Computed values

PdAuSn8 in C222 (+3% strain along the [010] axis, no transverse cell relaxation) was studied in LDA, where its N(E) within ~0.2 eV of E_F equals 0.406 states/eV per atom, its strain energy equals 5.661 meV/atom and its uniaxial stress (+ tensile, − compressive) equals 2.446 GPa.
Within PBE, RuH3 in R-3c (under 4 GPa) is found to have a N(E) within ~0.2 eV of E_F of 0.508 states/eV per atom and a maximum site-projected spin moment of 0.000 μB.
Within PBE, Ca4SnBi in P4mm (constrained to the Ca4AlBi lattice) is found to have a N(E) within ~0.2 eV of E_F of 0.766 states/eV per atom.
Within r²SCAN, TiTaRuCo5 in Pmm2 ((100) in-plane biaxial strain of +1%) is found to have a N(E) within ~0.2 eV of E_F of 0.964 states/eV per atom, a strain energy of 2.642 meV/atom and a mean in-plane stress σ_∥ (positive = tensile) of 3.645 GPa.
PbSn in P6_3/mmc was studied in PBEsol, where its N(E) within ~0.2 eV of E_F equals 0.541 states/eV per atom and its average band velocity magnitude at E_F equals 9.459 10⁵ m/s.
Within PBEsol, a 2D sheet of ordered Zr0.5Ti0.5SbBr (constrained to the ZrTiAs2Br2 lattice) (remark: doubtful) is found to have a N(E) within ~0.2 eV of E_F of 0.550 states/eV per atom.
Within PBE, Y2Co2O3S3 in P-4m2 is found to have a N(E) within ~0.2 eV of E_F of 0.636 states/eV per atom, a spin polarization near E_F of -35.49 % and a maximum site-projected spin moment of 0.507 μB.
Within PBE, TiVO4 in I-4m2 (+4.5% shear, axes [110] and [001]) is found to have a N(E) within ~0.2 eV of E_F of 0.544 states/eV per atom, a spin polarization near E_F of 95.87 %, a maximum site-projected spin moment of 0.775 μB, a strain energy of 3.597 meV/atom and a tangential stress of 2.289 GPa.
CoAl7 in P2/m ((001) biaxial strain, ε_∥ = +3%, ε_⊥ = 0) was studied in PBE, where its N(E) within ~0.2 eV of E_F equals 0.496 states/eV per atom.
ordered EuS0.5Te0.5 in P4/mmm (+2% strain along the [001] axis, no transverse cell relaxation) was studied in PBEsol (remark: doubtful), where its N(E) within ~0.2 eV of E_F equals 0.051 states/eV per atom and its spin polarization near E_F equals 98.89 %.
ordered NiAs0.5Sb0.5 in P-6m2 (+1.5% axial strain in the [11-20] direction) was studied in PBE, where its N(E) within ~0.2 eV of E_F equals 0.534 states/eV per atom, its average band velocity magnitude at E_F equals 5.777 10⁵ m/s, its strain energy equals 1.324 meV/atom and its uniaxial stress (+ tensile, − compressive) equals 1.591 GPa.
Within LAK, Nb2CN in P4/mmm is found to have a N(E) within ~0.2 eV of E_F of 0.400 states/eV per atom and an average band velocity magnitude at E_F of 8.643 10⁵ m/s.
Within r²SCAN, ordered NbW0.5Mo1.5 in Cmm2 ((001) in-plane biaxial strain of -3%) is found to have a N(E) within ~0.2 eV of E_F of 0.498 states/eV per atom.
Hf2Zr2C3N in R-3m (+0.5% biaxial strain in the (0001) plane) was studied in PBEsol, where its N(E) within ~0.2 eV of E_F equals 0.156 states/eV per atom, its strain energy equals 0.978 meV/atom and its mean in-plane stress σ_∥ (positive = tensile) equals 2.699 GPa.
Within r²SCAN, Ba2CuS3 in P-6 is found to have a N(E) within ~0.2 eV of E_F of 0.476 states/eV per atom, a spin polarization near E_F of -82.46 % and a maximum site-projected spin moment of 0.364 μB.
Within PBEsol, CoCuSi2 in Pmn2_1 ((100) biaxial strain, ε_∥ = -2.25%, ε_⊥ = 0) is found to have a N(E) within ~0.2 eV of E_F of 0.344 states/eV per atom.
GaAlNAs in P3m1 was studied in rSCAN, where its N(E) within ~0.2 eV of E_F equals 0.093 states/eV per atom.
PbGe in F-43m was studied in LDA, where its N(E) within ~0.2 eV of E_F equals 0.164 states/eV per atom and its average band velocity magnitude at E_F equals 8.216 10⁵ m/s.
Measurements on Fe3Si (Fm-3m) find an ordered moment of 2.15 μB (Cu2MnAl type, for Fe, Fe II site). Fe3Si in Fm-3m was studied in RPBE+SOC, where its N(E) within ~0.2 eV of E_F equals 0.740 states/eV per atom, its average band velocity magnitude at E_F equals 2.531 10⁵ m/s and its maximum site-projected spin moment equals 2.561 μB.
Within revPBE, TaWMo2P4 in Pmm2 ((001) biaxial strain, ε_∥ = +1.6%, ε_⊥ = 0) is found to have a N(E) within ~0.2 eV of E_F of 0.393 states/eV per atom.
lanthanum monotelluride in Fm-3m (constrained to the LaSe lattice) was studied in LDA, where its N(E) within ~0.2 eV of E_F equals 0.465 states/eV per atom, its average band velocity magnitude at E_F equals 9.593 10⁵ m/s, its stiffness matrix element C11 equals 369.1 GPa, its stiffness matrix element C12 equals 26.10 GPa and its stiffness matrix element C44 equals 0.18 GPa.
Si2CGe in P-4m2 (+2% biaxial strain in the (001) plane, other dimensions held) was studied in PBE+D3(BJ), where its N(E) within ~0.2 eV of E_F equals 0.168 states/eV per atom, its strain energy equals 9.351 meV/atom and its mean in-plane stress σ_∥ (positive = tensile) equals 4.702 GPa.
Zr2CoCu in Pm (-1.5% axial strain in the [001] direction) was studied in r²SCAN, where its N(E) within ~0.2 eV of E_F equals 0.770 states/eV per atom and its average band velocity magnitude at E_F equals 2.511 10⁵ m/s.
Within BLYP, YSc2N3 in I4/mmm ((110) in-plane biaxial strain of -1.5%) is found to have a N(E) within ~0.2 eV of E_F of 0.015 states/eV per atom.
Within r²SCAN, A15 Nb3Si in Pm-3n (under 6 GPa) is found to have a N(E) within ~0.2 eV of E_F of 1.206 states/eV per atom.
Within MS2, RuCoNiSi6 in I4mm is found to have a N(E) within ~0.2 eV of E_F of 0.380 states/eV per atom.
Within LDA, CoNi3GeSi3 in Pm (-2.4% biaxial strain in the (001) plane) is found to have a N(E) within ~0.2 eV of E_F of 0.278 states/eV per atom, a strain energy of 14.44 meV/atom and a mean in-plane stress σ_∥ (positive = tensile) of -8.372 GPa.
Ge3C in P-6m2 was studied in PBE (remark: doubtful), where its N(E) within ~0.2 eV of E_F equals 0.247 states/eV per atom.
ordered TaSi0.5Ge0.5 in Pmm2 (+1.5% axial strain in the [010] direction) was studied in r²SCAN, where its N(E) within ~0.2 eV of E_F equals 0.330 states/eV per atom, its average band velocity magnitude at E_F equals 7.398 10⁵ m/s, its strain energy equals 1.967 meV/atom and its uniaxial stress (+ tensile, − compressive) equals 2.447 GPa.
Ag2Cu3NiSn2 in Amm2 (+2% biaxial strain in the (001) plane) was studied in PW91, where its N(E) within ~0.2 eV of E_F equals 0.406 states/eV per atom.
Within PBEsol, layered perovskite Sr2RuO4 in I4/mmm (-4.5% biaxial strain in the (001) plane) is found to have a N(E) within ~0.2 eV of E_F of 0.336 states/eV per atom, a strain energy of 76.62 meV/atom and a mean in-plane stress σ_∥ (positive = tensile) of -22.95 GPa.
Within rev-vdW-DF2, ZrReS2Te2 in P-6m2 is found to have a N(E) within ~0.2 eV of E_F of 0.965 states/eV per atom.